DFT results

With LAK on r²SCAN geometries, we obtain for a Zn atom (bonded to 5 O; 3.80 Å from the defect) at an O vacancy holding two H (charge 0; as two H on metals; the missing O was bonded to 2 In and 2 Ga; nearest metals Ga at 1.8 Å, In at 2.1 Å, Ga at 2.4 Å, In at 2.5 Å and In at 3.6 Å) in amorphous InGaZnO$_{4}$ quenched at 270 K/ps (remark: such values missed their lab check; a learned potential made the glass) a ⁶⁷Zn quadrupolar coupling constant C_Q of 9.3 MHz.